First-principles data

According to DFT-PBEsol, the band of the rock of CH3 bonded to Si (the 3rd highest in wavenumber of 4 such; one mode per cell) at the reacting site after the step O-H* + SiMe3Cl → O-SiMe2Cl* + CH4 on α-cristobalite SiO2(101) with a single-silanol density of 4.9 nm⁻² (1.6 nm² cell) (remark: not checked against measurements; the product may have lower forms; rough, from few k-points) has an infrared intensity (per cell, summed over both in-plane directions) of 53 km/mol.
At the rev-vdW-DF2 level, the band of the rock of NH2 bonded to Si (2 modes per cell) at the reacting site before the step N-H* + SiMe3Cl → N-SiMe3* + HCl on (0001) face of beta-Si3N4 carrying 6.0 NH2 sites and 6.0 NH sites per nm² (1.5 nm² cell) (remark: not checked against measurements) shows an infrared intensity (per cell, field normal to the surface) of 2.8 km/mol.